- wurtzite GaN (P63mc), Li on Ga's site next to a vacancy of N, charge 0, spin 1/2, about Cs symmetry, nucleus: Ga with 4 N at 1.93 to 1.98 Å, 3.09 Å from the atom with the most spin, mean of 2 alike: DD-PBE0 on HSE06 geometries (remark: this charge is never the stable one) ⁶⁹Ga quadrupole coupling constant 10.6 MHz, Voronoi spin population of the atom 0.005 electrons